Relaxed structures from a DFT study of CH adsorbed on Al/Co-terminated CoAl(110) precovered with 4.4 AlCl per nm²

They can include metastable forms and reference structures, such as a clean host or a free molecule. Learned potentials proposed many of the starting structures, and made any amorphous part.

A slab (Al36CCl4Co32H), relaxed in rev-vdW-DF2 with the first 32 atoms held:
74
Lattice="9.8332 0 0 -3.2777 9.2708 0 0 0 22.5" pbc="T T F"
Al 0 0 6
Co 2.458 0 6
Al 4.917 0 6
Co 7.375 0 6
Co -0.819 2.318 6
Al 1.639 2.318 6
Co 4.097 2.318 6
Al 6.555 2.318 6
Al -1.639 4.635 6
Co 0.819 4.635 6
Al 3.278 4.635 6
Co 5.736 4.635 6
Co -2.458 6.953 6
Al 0 6.953 6
Co 2.458 6.953 6
Al 4.917 6.953 6
Co 0.819 1.159 8.007
Al 3.278 1.159 8.007
Co 5.736 1.159 8.007
Al 8.194 1.159 8.007
Al 0 3.477 8.007
Co 2.458 3.477 8.007
Al 4.917 3.477 8.007
Co 7.375 3.477 8.007
Co -0.819 5.794 8.007
Al 1.639 5.794 8.007
Co 4.097 5.794 8.007
Al 6.555 5.794 8.007
Al -1.639 8.112 8.007
Co 0.819 8.112 8.007
Al 3.278 8.112 8.007
Co 5.736 8.112 8.007
Al 0.01 0.012 10.014
Co 2.455 0 10.027
Co 7.374 0.006 10.011
Co -0.805 2.31 10.02
Al 1.646 2.313 10.041
Co 4.096 2.321 10.027
Al 6.562 2.326 10.006
Co 0.831 4.624 10.02
Al 3.269 4.622 10.014
Co 5.728 4.635 10.008
Al 8.184 4.643 10.003
Al -0.006 6.944 10.006
Co -2.46 6.961 10.008
Co 2.452 6.951 10.011
Al 4.911 6.957 10.004
Al 1.65 9.263 9.97
Co 4.058 5.755 11.945
Co 5.76 8.162 11.945
Co 5.689 1.046 11.992
Al 3.288 1.152 12.046
Al 0.008 3.471 12.016
Co 7.396 3.522 11.976
Co -0.855 5.759 11.976
Co 0.91 8.194 11.992
Al 8.123 1.21 12.072
Al 4.996 3.43 12.091
Al 1.567 5.844 12.073
Al 6.479 5.848 12.092
Al -1.569 8.053 12.091
Co 0.824 1.13 12.15
Co 2.487 3.481 12.151
Al 3.369 8.047 12.179
C 1.663 9.254 13.272
Al -1.627 4.627 13.874
Al 3.403 4.865 13.925
Al 6.379 9.077 13.925
Al 1.692 2.28 13.994
H 1.658 9.257 14.374
Cl 2.125 1.974 16.029
Cl -1.363 4.442 15.952
Cl 3.529 5.321 15.969
Cl 5.984 8.814 15.968

A slab (Al36CCl4Co32H), relaxed in rev-vdW-DF2 with the first 32 atoms held:
74
Lattice="9.8332 0 0 -3.2777 9.2708 0 0 0 22.5" pbc="T T F"
Al 0 0 6
Co 2.458 0 6
Al 4.917 0 6
Co 7.375 0 6
Co -0.819 2.318 6
Al 1.639 2.318 6
Co 4.097 2.318 6
Al 6.555 2.318 6
Al -1.639 4.635 6
Co 0.819 4.635 6
Al 3.278 4.635 6
Co 5.736 4.635 6
Co -2.458 6.953 6
Al 0 6.953 6
Co 2.458 6.953 6
Al 4.917 6.953 6
Co 0.819 1.159 8.007
Al 3.278 1.159 8.007
Co 5.736 1.159 8.007
Al 8.194 1.159 8.007
Al 0 3.477 8.007
Co 2.458 3.477 8.007
Al 4.917 3.477 8.007
Co 7.375 3.477 8.007
Co -0.819 5.794 8.007
Al 1.639 5.794 8.007
Co 4.097 5.794 8.007
Al 6.555 5.794 8.007
Al -1.639 8.112 8.007
Co 0.819 8.112 8.007
Al 3.278 8.112 8.007
Co 5.736 8.112 8.007
Co 2.46 0.004 10.003
Al 4.927 0.003 10.014
Al 1.634 2.334 10.015
Co 4.094 2.322 10.025
Al 6.558 2.302 10.015
Co 9.01 2.315 10.005
Al -1.641 4.649 10.011
Co 0.833 4.628 10.022
Al 3.263 4.634 10.021
Co 5.72 4.642 10.022
Co 2.474 6.945 10.018
Al 4.923 6.941 9.969
Al -0.016 6.954 10.005
Co 7.359 6.965 10.021
Al -3.262 9.27 9.999
Co 4.105 9.267 10.024
Co -0.836 5.829 11.942
Co 0.84 1.185 11.954
Al 3.271 1.157 12.005
Co 7.35 3.443 11.958
Al 4.917 3.468 12.004
Co 5.699 7.989 11.988
Co 0.827 8.135 11.961
Co 5.759 1.143 12.134
Al 8.275 1.107 12.072
Al -0.087 3.514 12.075
Co 2.435 3.51 12.145
Co 4.141 5.835 12.071
Al 1.568 5.858 12.069
Al 3.279 8.108 12.051
Al 6.625 5.723 12.186
Al -1.63 8.137 12.177
C 4.945 6.98 13.299
Al 1.491 2.157 13.911
Al 6.689 2.462 13.912
Al 3.289 4.718 13.943
Al 1.518 9.104 13.915
H 4.993 7.064 14.396
Cl 1.353 1.945 15.994
Cl 6.82 2.688 15.993
Cl 3.492 5.065 15.999
Cl 1.446 8.855 15.995

A slab (Al36CCl4Co32H), relaxed in rev-vdW-DF2 with the first 32 atoms held:
74
Lattice="9.8332 0 0 -3.2777 9.2708 0 0 0 22.5" pbc="T T F"
Al 0 0 6
Co 2.458 0 6
Al 4.917 0 6
Co 7.375 0 6
Co -0.819 2.318 6
Al 1.639 2.318 6
Co 4.097 2.318 6
Al 6.555 2.318 6
Al -1.639 4.635 6
Co 0.819 4.635 6
Al 3.278 4.635 6
Co 5.736 4.635 6
Co -2.458 6.953 6
Al 0 6.953 6
Co 2.458 6.953 6
Al 4.917 6.953 6
Co 0.819 1.159 8.007
Al 3.278 1.159 8.007
Co 5.736 1.159 8.007
Al 8.194 1.159 8.007
Al 0 3.477 8.007
Co 2.458 3.477 8.007
Al 4.917 3.477 8.007
Co 7.375 3.477 8.007
Co -0.819 5.794 8.007
Al 1.639 5.794 8.007
Co 4.097 5.794 8.007
Al 6.555 5.794 8.007
Al -1.639 8.112 8.007
Co 0.819 8.112 8.007
Al 3.278 8.112 8.007
Co 5.736 8.112 8.007
Al -0.003 0.017 10.015
Co 7.367 0.01 10.014
Co -0.818 2.317 10.015
Al 1.64 2.307 10.014
Co 4.107 2.305 10.009
Al 6.549 2.33 10
Co 0.814 4.639 10.019
Al 3.295 4.634 10.005
Co 5.745 4.631 10.007
Al -1.641 4.654 10.017
Al 0.005 6.937 10.023
Al 4.903 6.948 10.011
Co -2.449 6.954 10.017
Co 2.44 6.963 10.03
Co -0.81 9.262 10.028
Al 1.646 9.256 9.966
Co 4.098 5.767 11.944
Co 5.676 1.045 11.974
Co 2.474 3.438 11.961
Al -0.003 3.472 12.003
Co 7.364 3.529 11.965
Al -1.649 8.112 12.004
Co 5.738 8.161 11.957
Co 0.82 1.158 12.138
Al 3.281 1.155 12.051
Al 8.12 1.22 12.067
Al 1.708 5.719 12.085
Co -0.807 5.807 12.139
Al 6.493 5.856 12.08
Co 0.887 8.137 12.078
Al 4.918 3.452 12.166
Al 3.368 8.058 12.183
C 4.96 0.036 13.297
Al 1.762 2.487 13.917
Al 8.072 4.476 13.916
Al 0.058 7.008 13.943
Al 6.412 9.129 13.914
H 5.008 0.122 14.395
Cl 1.984 2.64 15.996
Cl 8.011 4.206 15.996
Cl 0.218 7.389 15.998
Cl 6.223 8.932 15.994

A slab (Al36Cl4Co32), relaxed in rev-vdW-DF2 with the first 32 atoms held:
72
Lattice="9.8332 0 0 -3.2777 9.2708 0 0 0 22.5" pbc="T T F"
Al 0 0 6
Co 2.458 0 6
Al 4.917 0 6
Co 7.375 0 6
Co -0.819 2.318 6
Al 1.639 2.318 6
Co 4.097 2.318 6
Al 6.555 2.318 6
Al -1.639 4.635 6
Co 0.819 4.635 6
Al 3.278 4.635 6
Co 5.736 4.635 6
Co -2.458 6.953 6
Al 0 6.953 6
Co 2.458 6.953 6
Al 4.917 6.953 6
Co 0.819 1.159 8.007
Al 3.278 1.159 8.007
Co 5.736 1.159 8.007
Al 8.194 1.159 8.007
Al 0 3.477 8.007
Co 2.458 3.477 8.007
Al 4.917 3.477 8.007
Co 7.375 3.477 8.007
Co -0.819 5.794 8.007
Al 1.639 5.794 8.007
Co 4.097 5.794 8.007
Al 6.555 5.794 8.007
Al -1.639 8.112 8.007
Co 0.819 8.112 8.007
Al 3.278 8.112 8.007
Co 5.736 8.112 8.007
Al 0.01 0.012 10.019
Co 2.442 0.012 10.015
Co -0.803 2.31 10.014
Co 4.08 2.329 10.016
Al 6.553 2.312 10.012
Co 0.833 4.622 10.014
Al 3.27 4.622 10.019
Co 5.727 4.637 9.999
Al 8.185 4.642 10.002
Co 2.465 6.94 9.998
Al 0.004 6.957 10.012
Al 4.908 6.959 10.005
Co 7.371 6.961 9.998
Al 1.651 9.262 9.999
Co 4.112 9.269 9.998
Al 1.648 2.311 10.054
Co 5.737 1.119 11.929
Co 4.056 5.769 11.944
Co 0.858 8.124 11.929
Co 5.746 8.159 11.944
Al 0.007 3.471 12.014
Co 7.395 3.519 11.967
Co -0.853 5.761 11.967
Al 3.337 1.117 12.069
Al 8.136 1.212 12.09
Al 4.998 3.44 12.086
Al 1.569 5.832 12.089
Al 6.475 5.851 12.081
Al -1.577 8.047 12.085
Co 0.824 1.125 12.153
Co 2.491 3.483 12.153
Al 3.308 8.091 12.179
Al 8.183 4.645 13.869
Al 3.438 4.854 13.931
Al 6.406 9.044 13.931
Al 1.68 2.288 13.993
Cl -1.551 4.577 15.962
Cl 3.727 5.241 15.969
Cl 6.147 8.629 15.968
Cl 1.792 2.207 16.084
